DFT results

Q: What does harmonic transition-state theory on r2SCAN+rVV10//rev-vdW-DF2 give for the elementary reaction Si3H8* → SiH3SiHSiH3* + H* on the Si-terminated (111) surface of C54-phase TiSi2 at a preadsorbed F coverage of 15.4 nm⁻² (in-plane cell area 1.36 nm²) (remark: the same calculation in rev-vdW-DF2 missed its lab check on clean surfaces' barriers; the layer has a lower arrangement that the search missed; the surface itself rearranges; counts from the reactant's rearranged layer; the top may be too high, as its layer is in a higher form than the reactant's; may include a further rebuilding of the surface)?
A: The base-10 logarithm of the reaction probability per incident gas molecule at 300 °C, if not blocked by the layer is -24.7.